Calculated properties

| Formula | Symmetry | Theory | Remark | Result |
|---|---|---|---|---|
| Tl<sub>3</sub>NpI<sub>2</sub>Br<sub>6</sub> | C2/m | r²SCAN+U | - | volume 41 Å³/atom |
| PdSbO<sub>4</sub> | I4<sub>1</sub>md | HSE | - | calculated band gap 0.0 eV |
| Lu4NiGa12 | Im-3m | r²SCAN | metallic, and in good metals electrons carry most of the heat | bulk over shear modulus 1.51; longitudinal sound speed 4.35 km/s; transverse sound speed 2.58 km/s; mean sound speed 2.86 km/s; Debye temperature 329 K; minimum lattice thermal conductivity 0.79 W/(m K) |
| LaCoNi | Imma | r²SCAN | - | net moment 0.0 μB/atom |
| Ni4Ta2O9 | P-3c1 | r²SCAN+U | - | mean electron mass 12.00 m_e |
| La<sub>5</sub>Ge<sub>4</sub> | Pnma | r²SCAN | - | shear modulus 26.9 GPa; Young's modulus 69.6 GPa; Poisson ratio 0.29; density 6.27 g/cm³; hydrostatic bulk modulus 56.3 GPa; universal anisotropy index 1.0 |
| C16H13FN2O2 | P-1 | r²SCAN+rVV10 | - | mean Bader charge (C) 0.26 e; mean Bader charge (H) 0.13 e; mean Bader charge (O) -1.20 e; mean Bader charge (N) -1.34 e; mean Bader charge (F) -0.69 e |
| Ag<sub>2</sub>SnAsTe<sub>4</sub> | P2/m | r²SCAN+rVV10 | - | width of hyperbolic range 0.00 eV; mean interband ε2 from 800 to 2500 nm 29 |
| CsRbGeSe<sub>2</sub>S | C2/m | r²SCAN+rVV10 shifted to the HSE06 gap | - | refractive index at long wavelengths 2.02; electronic permittivity 4.07; refractive index at 589 nm 2.10; birefringence at long wavelengths 0.169; birefringence at 589 nm 0.208; Abbe number 16 |
| NaIn(BF<sub>4</sub>)<sub>2</sub> | P-3 | r²SCAN | - | electrons per atom (filled shells, F 2p) 5.5; band centre from the valence band top (filled shells, F 2p) -4.25 eV |
| Sr<sub>2</sub>Pd<sub>4</sub>Ge<sub>3</sub>As | P-4m2 | r²SCAN | - | permittivity at 633 nm (ε1) -9.4; permittivity at 633 nm (ε2) 11 |
| LaCrIrO<sub>6</sub> | P-31c | r²SCAN+U | - | energy above hull 58 meV/atom; density 6.73 g/cm³; formation energy with spin-orbit coupling -2.175 eV/atom |
| Cs<sub>2</sub>Cd<sub>2</sub>AsP | P4mm | r²SCAN+rVV10 | - | mean Bader basin volume (Cs) 37.1 Å³; mean Bader basin volume (Cd) 20.4 Å³; mean Bader basin volume (As) 33.0 Å³; mean Bader basin volume (P) 31.5 Å³ |
| Zr<sub>5</sub>BBi<sub>3</sub> | P6<sub>3</sub>/mcm | r²SCAN | - | resistivity times mean free path along worst axis 50.8 ×10⁻¹⁶ Ω m² |
| Na<sub>3</sub>O(OH) | Ima2 | r²SCAN | - | electrons per atom (filled shells, O 2p) 5.3; band centre from the valence band top (filled shells, O 2p) -1.69 eV; electrons per atom (filled shells, H 1s) 0.3; band centre from the valence band top (filled shells, H 1s) -6.34 eV |
| Pb3MgTa2O9 | P-3m1 | r²SCAN | - | mean Bader basin volume (Pb) 19.6 Å³; mean Bader basin volume (Mg) 4.5 Å³; mean Bader basin volume (Ta) 8.7 Å³; mean Bader basin volume (O) 12.8 Å³ |